DFT results

## ZnRh2O4 (Fd-3m)
r2SCAN with the gap of HSE06, with independent particles results
imaginary refractive index k of the film at 248 nm: 1.09
real part of the film's complex refractive index at 248 nm: 2.23

## rutile germanium dioxide, (100) surface
r2SCAN+rVV10 results
valence band maximum below the vacuum level: 8.73 eV

## Sb3Te2S (P-3m1, No. 164)
vdW-DF-cx results
calculated density: 6.17 g/cm^3
ΔE vs. competing phases: 3 meV per atom
Fermi-level density of states: 0.01 per eV per atom

## Ca2BiMnO6 (Cmc21, No. 36)
r2SCAN meta-GGA results
maximum magnetic moment on an individual atom: 1.47 Bohr magnetons
volume magnetization μ0M: 0.16 T
E(lowest non-FM order) − E(FM): 1 meV per magnetic atom

## ordered BeTe0.5Se0.5 (P-4m2, No. 115)
G₀W₀@r2SCAN, with spin-orbit coupling where it matters, at 300 K results
hole DOS effective mass (G0W0): 0.37 m₀

## barium tritelluride (BaTe3) (P-421m, No. 113)
r2SCAN meta-GGA results
optical dielectric constant calculated with r2SCAN: 10.40

## BaMg10Ag2 (Fmmm, No. 69), (110) surface
r2SCAN meta-GGA results
surface energy per unit area: 0.77 J m-2

## Ba5Ga6O14 (Cmc21, No. 36)
Boltzmann equation in r2SCAN results
fraction of the phonon thermal conductivity carried by interband tunneling at 300 K (r2SCAN BTE): 23.04 %
average frequency-normalised phonon linewidth at 300 K (Boltzmann transport, r2SCAN): 2.53 %

## vanadium monoxide (VO) (Pmmn, No. 59)
Boltzmann equation in r2SCAN+U results
remark: without scattering by spins
κ_lat anisotropy (most conductive over least conductive direction) at T = 300 K calculated with r2SCAN+U: 1.32
smallest principal value of the r2SCAN+U lattice thermal conductivity tensor at 300 K: 55.59 W/m·K
average lattice thermal conductivity at 300 K from the Boltzmann transport equation with r2SCAN+U: 63.84 W/m·K

## ordered MoSe0.5S1.5 (P21/m, No. 11)
r2SCAN+rVV10 with the gap of HSE06, with independent particles results
largest principal static electronic refractive index n(0): 3.72
Wemple–DiDomenico oscillator energy: 3.8 eV

## Ba3Ta2O8 (R-3m, No. 166)
r2SCAN meta-GGA results
cell volume per atom: 17.5 Å³ per atom

## brannerite-type CuV2O6 (C2/m)
r2SCAN+U results
remark: without LO-TO splitting
maximum zone-center phonon frequency (no LO-TO splitting): 949 cm^-1

## rocksalt calcium telluride (Fm-3m, No. 225), (100) surface
r2SCAN meta-GGA results
surface energy per unit area: 0.35 J m-2

## K3Sc(BO3)2 (Pnnm)
r2SCAN0 results
calculated Eg^dir: 5.99 eV
calculated density: 2.92 g/cm^3
ΔE vs. competing phases: -16 meV per atom

## ordered GeSe0.75S0.25 (P-1, No. 2)
r2SCAN+rVV10 results
cell volume per atom: 23.0 Å³ per atom

## PbLu2S4 (Pnma, No. 62)
HSE06 hybrid DFT results
calculated Eg^dir: 3.13 eV